Formula  Space group  System  Method  Mean outward shift of the defect site's first shell of neighbours [Å]  Largest shift of a host atom [Å]
Ti2HfCN2  Imm2  neutral Hf vacancy, 30-atom cell  r2SCAN meta-GGA  0.068  0.145